Calculated properties

ordered CuGaSe₀.₅S₁.₅ in C2, monoclinic by r²SCAN → shear modulus μ 37 GPa, E-modulus 97 GPa
Ba₅OSb₃ in I4/mcm, tetragonal by r²SCAN → shear modulus μ 20 GPa, E-modulus 50 GPa
L12 FePd₃ by r²SCAN → shear modulus μ 72 GPa, E-modulus 192 GPa
Y₂MnCo₂ intermetallic in Immm, orthorhombic by r²SCAN → shear modulus μ 33 GPa, E-modulus 87 GPa
barium copper indium fluoride (BaCuInF₇) in C2/c, monoclinic by r2SCAN+U → shear modulus μ 27 GPa, E-modulus 69 GPa
pyrochlore lanthanum hafnium oxide by LDA → shear modulus μ 97 GPa, E-modulus 248 GPa
Ho₅S₅Si in C2/m, monoclinic by r²SCAN → shear modulus μ 52 GPa, E-modulus 128 GPa
Hf2ZrGaC in Cmcm by r²SCAN → shear modulus μ 106 GPa, E-modulus 257 GPa
Y₂Ni₃Sn₅ intermetallic in Cmc2₁, orthorhombic by r²SCAN → shear modulus μ 44 GPa, E-modulus 115 GPa
Hg2Ir2O7 in Fd-3m by r²SCAN → shear modulus μ 84 GPa, E-modulus 220 GPa
Cu2BeSnTe4 in I-42m by r2SCAN+rVV10 → shear modulus μ 27 GPa, E-modulus 70 GPa
ordered CdTe₀.₈Se₀.₂ in P3m1, trigonal by r2SCAN+rVV10 → shear modulus μ 13 GPa, E-modulus 36 GPa